An In atom (neighbours O at 2.06, 2.07, 2.17, 2.18, 2.32 and 2.42 Å; nearest metal Zn at 2.97 Å; 7.2 Å from the defect) at an O vacancy holding one H (charge 0; as H on metal; the missing O was bonded to 2 Ga and 1 Zn; nearest metals Ga at 1.7 Å, Zn at 2.0 Å, Ga at 2.3 Å, Zn at 3.0 Å and Zn at 3.4 Å) in low-density amorphous InGaZnO4 (5.24 g/cm³) was studied in r²SCAN (remark: a learned potential made the glass; it may ionize in a larger cell; this form is never the stable one in HSE06), where its net s spin on the atom (in its PAW sphere) equals 0.003 electrons, its net p spin on the atom (in its PAW sphere) equals 0.001 electrons and its net d spin on the atom (in its PAW sphere) equals 0.000 electrons.

Within DD-r2SCAN, an Y substitutional (Y_{C}) in C (Fd-3m, cubic) (μ_tot(q = 0) = 1 μB, μ_tot(q = -1) = 0 μB) (remark: such values missed their lab check) is found to have a relaxation energy (charge 0, from the geometry of charge -1) of 0.38 eV, a Huang Rhys factor (charge 0, from the geometry of charge -1) of 14, an effective phonon energy (charge 0, along the 0/-1 configuration coordinate) of 28 meV, a relaxation energy (charge -1, from the geometry of charge 0) of 0.43 eV, a Huang Rhys factor (charge -1, from the geometry of charge 0) of 23 and an effective phonon energy (charge -1, along the 0/-1 configuration coordinate) of 18 meV.

A Si dangling bond (backed by three Si, a centre of the Pb family) near the interface of SiO2 on Si(001) (0.9 Å into the Si from interface 1, total charge 0, reaction: Si-F + H2O → Si-OH + HF) was studied in r²SCAN (remark: one path at one site in one model; the reactants have a lower arrangement; the products have a lower arrangement; only H's modes are counted, with one too many at the saddle; not checked against measurements), where its zero-point correction to the forward barrier (with hydrogen) equals -0.101 eV, its zero-point correction to the forward barrier (with deuterium) equals -0.071 eV, its zero-point correction to the reverse barrier (with hydrogen) equals -0.075 eV, its zero-point correction to the reverse barrier (with deuterium) equals -0.053 eV, its zero-point correction to the reaction energy (with hydrogen) equals -0.026 eV and its zero-point correction to the reaction energy (with deuterium) equals -0.018 eV.

The ligand transfer O* + POCl3 → O-POCl2* + Cl*, which hands Cl to a top Mg atom (originally bonded to 5 O) on clean MgO(100) surface (surface unit cell of 1.41 nm²) was studied in HSE06-D3(BJ)//r2SCAN+rVV10 (remark: not checked against measurements; a surface atom is also pulled from its site), where its adsorption energy before reaction (negative if bound) equals -1.65 eV.